Simulation summary

crystal	space group	system	method	result
Li–O center in GaN	-	-	HSE06 multiphonon capture (equal parabolas, linear coupling) plus radiative capture	log₁₀ of the hole capture rate constant -5.52 cm³/s
AcI5Sr	P2/m	-	hybrid DFT (HSE06)	calculated energy band gap 3.20 eV
LaPt4Rb	F-43m	(100)-oriented surface	r2SCAN+rVV10	work function φ 2.28 eV
AcGaSi	Pmma	(110)-oriented surface	DFT (r2SCAN)	work function φ 3.29 eV
AlPd2Zr	P63/mmc	(10-10)-oriented surface	DFT (r2SCAN)	work function φ 4.20 eV
Na2HfO3	C2/m	-	DFT (r2SCAN)	calculated energy band gap 5.44 eV
Cs2PdBr4	P42/mnm	-	r2SCAN+rVV10	total magnetic moment per atom 0.00 μ_B/atom
AlOs2Zr	Fm-3m	-	DFT (r2SCAN)	calculated density 13.28 g/cc; cohesive energy (E_coh) 6.87 eV atom⁻¹; DOS at the Fermi level 0.804 per eV per atom